DFT results

MgGaAlTe2Se2 (space group #1)
functional: r2SCAN+rVV10
√⟨u_a²⟩ of Al at 298 K: 0.120 angstrom
rms displacement of Al along the b axis at 298 K: 0.119 angstrom
square root of the c-axis mean-square displacement (MSD) of Al at 298 K: 0.110 angstrom
√⟨u_a²⟩ of Te at 298 K: 0.116 angstrom
rms displacement of Te along the b axis at 298 K: 0.112 angstrom
square root of the c-axis mean-square displacement (MSD) of Te at 298 K: 0.118 angstrom